r²SCAN gives a Pt_{i} center in ordered Hf0.5Zr0.5O2 [P2_1, #4] (atomically ordered alloy) (remark: the spin is unsure; a lower state may be missing; the guest may have taken a host atom's site) a number of unpaired electrons per defect of charge -2 of 0.0, a number of unpaired electrons per defect of charge -3 of 1 and a local magnetic moment on the Pt atom in charge state -3, within its PAW sphere of 0.12 μB.